Simulation summary

Ba₂FeBiO₆ (Fm3̄m), (110) surface plane, 8.7 Å film by GGA-PBEsol (remark: not the ground state) -> net moment 0.4 μB/atom